{"formula": "Zn3Cd5Se6Te2", "sg": "#160", "case": "neutral native tellurium interstitial, 48-atom supercell, referenced to the pure elements", "xc": "SG4", "remark": "doubtful: it includes the strain energy of another functional's geometry", "E_form [eV]": 1.2}